With DFT (LDA), we obtain for an atomically thin sheet of nickel(II) telluride (NiTe) (bilayer, 180° twist, Te on top of Ni) a DOS within ~0.2 eV of E_F of 0.847 states/eV per atom.